When Se substituting for F in SrCuSF in P4/nmm (1 in 8) is calculated with r2SCAN, the a is 4.028 Å, the unit cell dimension c is 8.816 Å, the average distance from the dopant site to its 4 nearest neighbors is 2.728 Å and the change in average atomic volume is 6.641 %.

When Ge substituting for Si in Ba3Ga4Si2 in C2/m (1 in 6) is calculated with r2SCAN, the D(E) averaged from about 0.4 eV below to about 0.4 eV above E<sub>F</sub> is 0.414 states/eV per atom.

We ran HSE06 on the (0001) surface of CdPbO3 in R-3 (10.0 Å film) and found that its E<sub>surf</sub> is 0.56 J/m².

When a 2D slab of nickel phosphorus triselenide in R-3 (1-layer slab) is calculated with PBEsol+DMFT (remark: not the ground state), the highest long-lived on-site d-electron moment in the paramagnetic (PM) phase is 1.805 μ_B and the instantaneous d-shell moment (maximum over sites) is 1.870 μ_B.